DFT results

[DFT (PBEsol)] CeIrIn5 (P4/mmm), Mn substituting for Ir, 1 in 4: electronic DOS in a window of about ±0.4 eV centered on the Fermi energy = 1.195 states/eV per atom, spin polarization ratio near the Fermi energy = 32.23 %, largest atomic spin magnetic moment = 2.726 Bohr magnetons
[HSE03] BaPt4In6 (P-6m2), In_Pt^{×} (8-fold site), supercell of 33 atoms: electronic DOS in a window of about ±0.4 eV centered on the Fermi energy = 0.310 states/eV per atom
[rVV10] ScSbSeTe2 (C2/m), Te_Se^{×} (next to 6 Sb), supercell of 30 atoms (remark: doubtful: it relaxed to a cell whose proportions differ from the given one's by over 8%): electronic DOS in a window of about ±0.4 eV centered on the Fermi energy = 0.237 states/eV per atom
[DFT (PBEsol)] MgLa3Ag4 (P4/mmm): electronic DOS in a window of about ±0.4 eV centered on the Fermi energy = 0.907 states/eV per atom
[optPBE-vdW] NbWS3Te (Pmm2), Sb_W (10-fold site), substituted fraction x = 1/4: electronic DOS in a window of about ±0.4 eV centered on the Fermi energy = 0.438 states/eV per atom
[DFT (PBEsol)] MgCu2O3 (Pmmn), N_O (4-fold site), substituted fraction x = 1/24: electronic DOS in a window of about ±0.4 eV centered on the Fermi energy = 0.331 states/eV per atom
[SOGGA] LaNi6Ge4 (P-6m2), In_Ge (9-fold site), substituted fraction x = 1/12: electronic DOS in a window of about ±0.4 eV centered on the Fermi energy = 0.590 states/eV per atom
[rMS-RPBEl] SrPdZnGa (R3m), Hf_Sr, substituted fraction x = 1/8: electronic DOS in a window of about ±0.4 eV centered on the Fermi energy = 0.467 states/eV per atom
[HISS] PtAgCu3 (I4mm), Pt_Cu^{×} (next to 9 Cu and 4 Pt), supercell of 25 atoms: electronic DOS in a window of about ±0.4 eV centered on the Fermi energy = 0.286 states/eV per atom
[r2SCAN+SOC] Mg3Ag4Al (I4/mmm): electronic DOS in a window of about ±0.4 eV centered on the Fermi energy = 0.225 states/eV per atom
[DFT (PBEsol)] ordered W0.6Mo0.4Ge0.2Si1.8 (Fmm2), Ge_W^{×} (next to 3 Ge and 7 Si), supercell of 45 atoms: electronic DOS in a window of about ±0.4 eV centered on the Fermi energy = 0.209 states/eV per atom
[r2SCAN meta-GGA] Zr2ZnSi (Amm2), Va_Si^{×}, supercell of 28 atoms: electronic DOS in a window of about ±0.4 eV centered on the Fermi energy = 0.704 states/eV per atom
[HSE06 hybrid DFT] InGeGaTe3 (P3m1): electronic DOS in a window of about ±0.4 eV centered on the Fermi energy = 0.328 states/eV per atom
[r2SCAN+SOC] BaPdGa (P2_13): electronic DOS in a window of about ±0.4 eV centered on the Fermi energy = 0.641 states/eV per atom
[r2SCAN meta-GGA] FeCoNi6B4 (Amm2): electronic DOS in a window of about ±0.4 eV centered on the Fermi energy = 0.675 states/eV per atom, spin polarization ratio near the Fermi energy = -29.49 %, largest atomic spin magnetic moment = 2.470 Bohr magnetons
[DFT-LDA] MgY4Ga3 (P4/mmm), Va_Ga^{×} (site 2 of 3), supercell of 32 atoms: electronic DOS in a window of about ±0.4 eV centered on the Fermi energy = 0.727 states/eV per atom
[r2SCAN meta-GGA] Y3ZrO (Pm-3m), Va_Zr^{×}, supercell of 40 atoms: electronic DOS in a window of about ±0.4 eV centered on the Fermi energy = 1.084 states/eV per atom
[HSE06 hybrid DFT] V3SnO8 (P2), Va_O^{×} (site 3 of 4), supercell of 24 atoms: electronic DOS in a window of about ±0.4 eV centered on the Fermi energy = 0.006 states/eV per atom, net magnetic moment of the simulation cell (spin only) = 8 Bohr magnetons, largest atomic spin magnetic moment = 1.578 Bohr magnetons
[r2SCAN meta-GGA] FeZnO3 (R-3): electronic DOS in a window of about ±0.4 eV centered on the Fermi energy = 0.327 states/eV per atom, spin polarization ratio near the Fermi energy = 95.42 %, largest atomic spin magnetic moment = 3.376 Bohr magnetons
[HSE06 hybrid DFT] HfZr4TiN6 (P3m1), O_N (site 1 of 6), substituted fraction x = 1/18: electronic DOS in a window of about ±0.4 eV centered on the Fermi energy = 0.267 states/eV per atom
[DFT (PBEsol)] Ta3V4Sn (P4/mmm), Va_Sn^{×}, supercell of 32 atoms: electronic DOS in a window of about ±0.4 eV centered on the Fermi energy = 1.246 states/eV per atom
[DFT (PBEsol)] TaFeRhZn (F-43m), W_Ta, substituted fraction x = 1/8: electronic DOS in a window of about ±0.4 eV centered on the Fermi energy = 0.450 states/eV per atom
[r2SCAN meta-GGA] Pt5In (P-62m), Co_Pt (next to 3 In and 9 Pt), 6.67% Co doping: electronic DOS in a window of about ±0.4 eV centered on the Fermi energy = 0.754 states/eV per atom, spin polarization ratio near the Fermi energy = -13.28 %, net magnetic moment of the simulation cell (spin only) = 3.358 Bohr magnetons, largest atomic spin magnetic moment = 2.313 Bohr magnetons
[DFT (PBEsol)] TaTiNb16 (C2/m): electronic DOS in a window of about ±0.4 eV centered on the Fermi energy = 1.426 states/eV per atom, mixing energy relative to TaNb8 and TiNb8 in the I4/mmm structure = -0.640 meV per atom
[HSE06 hybrid DFT] SnGe11 (R3), In substituting for Sn, 1 in 4: electronic DOS in a window of about ±0.4 eV centered on the Fermi energy = 0.087 states/eV per atom
[r2SCAN+SOC] Zr2TaSe6, Va_Ta^{×} in a sheet, supercell of 36 atoms: electronic DOS in a window of about ±0.4 eV centered on the Fermi energy = 0.222 states/eV per atom
[DFT-LDA] ordered Sr0.5Ca0.5Si0.75Ge0.25N (Pm): electronic DOS in a window of about ±0.4 eV centered on the Fermi energy = 0.196 states/eV per atom
[DFT (PBEsol)] Y3MnAl3Ge2 (P-62m), Va_Al^{×}, supercell of 27 atoms (remark: not the ground state): electronic DOS in a window of about ±0.4 eV centered on the Fermi energy = 0.554 states/eV per atom, spin polarization ratio near the Fermi energy = -38.35 %, net magnetic moment of the simulation cell (spin only) = 6.501 Bohr magnetons, largest atomic spin magnetic moment = 2.571 Bohr magnetons
[HSE06 hybrid DFT] LaCr2Si2C (P4/mmm): electronic DOS in a window of about ±0.4 eV centered on the Fermi energy = 0.356 states/eV per atom, spin polarization ratio near the Fermi energy = -3.20 %, largest atomic spin magnetic moment = 1.842 Bohr magnetons
[r2SCAN meta-GGA] Sr2RuGa (R3m), Al_Ga, 14.3% Al doping: electronic DOS in a window of about ±0.4 eV centered on the Fermi energy = 0.648 states/eV per atom
[DFT-LDA] Sc4RhZnGa2 (R-3m): electronic DOS in a window of about ±0.4 eV centered on the Fermi energy = 0.579 states/eV per atom
[WC] Np2Pd2In (P4/mbm) (remark: not the ground state): electronic DOS in a window of about ±0.4 eV centered on the Fermi energy = 2.872 states/eV per atom, spin polarization ratio near the Fermi energy = 77.88 %, largest atomic spin magnetic moment = 3.407 Bohr magnetons